Calculated properties

Within LAK with a full core hole on r2SCAN geometries, an O atom (neighbours Ga at 1.82 Å (which has 4 O), Ga at 1.85 Å (5 O), In at 2.22 Å (6 O)) in amorphous oxide with a metal composition of In:Ga:Zn = 2:3:1 (non-defective cell, melt-quench realization 3, spectrum broadened by 1 eV, photon energies calibrated using the experimental ZnO peak) (remark: such values missed their lab check; a learned potential made the glass) is found to have an O K-edge absorption threshold (taken at a cross-section of 0.25 Mb) of 532.52 eV, an E_centroid (O K-edge XAS, 528–548 eV) of 538.64 eV, an energy of the 1st of 2 peaks in the oxygen K-edge X-ray absorption spectrum of 535.0 eV and an E_peak (O K-edge XAS, 2nd of 2 peaks) of 537.0 eV.